Simulation summary

According to r2SCAN, from the elastic constants, Cd<sub>2</sub>PI [No. 122] has a longitudinal sound velocity v<sub>l</sub> (polycrystalline average) of 3.20 km s⁻¹, a transverse elastic wave velocity v<sub>t</sub> of the polycrystalline material of 1.53 km s⁻¹ and a Θ<sub>D</sub> (elastic) of 160 K.

According to r2SCAN, from the elastic constants, NbBO<sub>4</sub> [No. 141] has a longitudinal sound velocity v<sub>l</sub> (polycrystalline average) of 9.68 km s⁻¹, a transverse elastic wave velocity v<sub>t</sub> of the polycrystalline material of 5.49 km s⁻¹ and a Θ<sub>D</sub> (elastic) of 868 K.

According to r2SCAN+U, from the elastic constants, NbV<sub>3</sub>O<sub>4</sub>(PO<sub>4</sub>)<sub>4</sub> [No. 79] has a longitudinal sound velocity v<sub>l</sub> (polycrystalline average) of 5.45 km s⁻¹, a transverse elastic wave velocity v<sub>t</sub> of the polycrystalline material of 3.54 km s⁻¹ and a Θ<sub>D</sub> (elastic) of 477 K.

At the r2SCAN+rVV10, from the elastic constants level, Mg<sub>3</sub>W<sub>3</sub>Si<sub>4</sub>O<sub>10</sub>S<sub>6</sub>F<sub>2</sub> [No. 8] shows a longitudinal sound velocity v<sub>l</sub> (polycrystalline average) of 5.06 km s⁻¹, a transverse elastic wave velocity v<sub>t</sub> of the polycrystalline material of 2.89 km s⁻¹ and a Θ<sub>D</sub> (elastic) of 325 K.

According to r2SCAN, from the elastic constants, Zn3BeSe4 [P-43m] has a longitudinal sound velocity v<sub>l</sub> (polycrystalline average) of 4.75 km s⁻¹, a transverse elastic wave velocity v<sub>t</sub> of the polycrystalline material of 2.61 km s⁻¹ and a Θ<sub>D</sub> (elastic) of 310 K.

At the r2SCAN+rVV10, from the elastic constants level, In<sub>7</sub>As<sub>5</sub>S<sub>3</sub> [No. 160] shows a longitudinal sound velocity v<sub>l</sub> (polycrystalline average) of 3.97 km s⁻¹, a transverse elastic wave velocity v<sub>t</sub> of the polycrystalline material of 2.16 km s⁻¹ and a Θ<sub>D</sub> (elastic) of 234 K.

At the r2SCAN, from the elastic constants level, yttrium scandate (YScO<sub>3</sub>) [No. 185] shows a longitudinal sound velocity v<sub>l</sub> (polycrystalline average) of 7.63 km s⁻¹, a transverse elastic wave velocity v<sub>t</sub> of the polycrystalline material of 4.10 km s⁻¹ and a Θ<sub>D</sub> (elastic) of 574 K.

According to r2SCAN, from the elastic constants, CeHfSbO<sub>6</sub> [No. 149] has a longitudinal sound velocity v<sub>l</sub> (polycrystalline average) of 5.62 km s⁻¹, a transverse elastic wave velocity v<sub>t</sub> of the polycrystalline material of 2.91 km s⁻¹ and a Θ<sub>D</sub> (elastic) of 396 K.

According to r2SCAN, from the elastic constants, BeGaBO<sub>4</sub> [No. 146] has a longitudinal sound velocity v<sub>l</sub> (polycrystalline average) of 9.00 km s⁻¹, a transverse elastic wave velocity v<sub>t</sub> of the polycrystalline material of 4.83 km s⁻¹ and a Θ<sub>D</sub> (elastic) of 771 K.

At the r2SCAN, from the elastic constants level, beryllium hydride (BeH<sub>2</sub>) [No. 122] shows a longitudinal sound velocity v<sub>l</sub> (polycrystalline average) of 8.52 km s⁻¹, a transverse elastic wave velocity v<sub>t</sub> of the polycrystalline material of 5.64 km s⁻¹ and a Θ<sub>D</sub> (elastic) of 914 K.

According to r2SCAN, from the elastic constants, delafossite CuAlO2 [R-3m] has a longitudinal sound velocity v<sub>l</sub> (polycrystalline average) of 7.72 km s⁻¹, a transverse elastic wave velocity v<sub>t</sub> of the polycrystalline material of 4.15 km s⁻¹ and a Θ<sub>D</sub> (elastic) of 621 K.

According to r2SCAN, from the elastic constants, yttrium tungstate (Y<sub>2</sub>W<sub>3</sub>O<sub>12</sub>) [No. 2] has a longitudinal sound velocity v<sub>l</sub> (polycrystalline average) of 4.14 km s⁻¹, a transverse elastic wave velocity v<sub>t</sub> of the polycrystalline material of 2.26 km s⁻¹ and a Θ<sub>D</sub> (elastic) of 308 K.